Simulation summary

MgGa2Ge (space group P4/mmm) / r²SCAN / wavelength of the reflectance dip 470 nm / dip reflectance 79 %
Ag2AuF8 (space group C2/m) / r²SCAN / L* 80 / a* -18 / b* 23 / C* 29
Cs2Hg3I8 (space group Cm) / r2SCAN+rVV10 / modulus of rigidity 4.6 GPa / tensile modulus 12.0 GPa / Poisson coefficient 0.30 / crystal density 5.39 g/cm³ / bulk modulus of elasticity 9.9 GPa / A^U 1.7 [experiment: density = 5.14 g/cm³ (single crystal)]
MgHf8 (space group I4/mmm) / r²SCAN / atomic volume 22.3 Å³ per atom
Cs2Te5 (space group Cmcm) / r2SCAN with spin–orbit coupling / spin-splitting energy ΔE (VB) 0.00 meV / valence-band linear Rashba/Dresselhaus spin-splitting coefficient 0.00 eV Å / energy separation of the spin-split conduction bands 0.00 meV / conduction band spin splitting parameter αc 0.00 eV Å
Ba2CaB18 (space group P4/mmm) / r²SCAN / DOS at EF 0.012 per eV per atom
Li3Rh3GeO8 (space group R-3m) / r²SCAN / in-plane (ab) electron effective mass 0.87 m_0 / electron mass parallel to the c-axis 3.0 m_0
FrNa2Bi (space group Pmmn) / r2SCAN+rVV10 / conduction-band density-of-states effective mass 0.067 m_0 / electron effective density of states (Nc) at 300 K 4.4e+17 cm^-3 / ΔE to next CB 1.03 eV / valence-band hole effective mass 0.80 m_0 / DOS effective mass m*_DOS (holes) 1.9 m_0 / effective density of states in the valence band at 300 K 6.6e+19 cm^-3
Ta2RhIrSn2 (space group Pm), 193Ir Mössbauer spectrum / r²SCAN / site-averaged isomer shift δIS (rel. to Ir metal) 1.20 mm/s
Hf4PtGa3 (space group Pmm2) / r²SCAN / real part ε1 of the complex permittivity for 633 nm light -0.88 / imaginary permittivity ε″ at 633 nm 17
ErNi2Al3 (space group P6/mmm) / r²SCAN / Im ε_inter at ħω = 3 eV 12 / Im ε_inter at ħω = 5 eV 8.4
La2PdPt3Sn2 (space group P3m1) / r²SCAN / resistivity × MFP, worst axis 20.6 ×10⁻¹⁶ Ω m²
UPdSb2 (space group P4/nmm) / r²SCAN / total magnetic moment per atom 0.00 Bohr magnetons per atom
TiV6Cr2 (space group C2/m) / r²SCAN / average Bader volume of Ti 11.2 Å^3 / average Bader volume of V 13.1 Å^3 / average Bader volume of Cr 15.2 Å^3
Zr2FePt3Si4 (space group P-4m2) / r²SCAN / average net Bader charge per Zr atom 1.73 e / average net Bader charge per Fe atom -0.04 e / average net Bader charge per Pt atom -2.17 e / average net Bader charge per Si atom 0.77 e
La5MgAl3 (space group P63/mcm) / r²SCAN / first-neighbor distance r(La–Al) 3.14 Å / dNN(La–La) 3.41 Å / dNN(Mg–Mg) 3.41 Å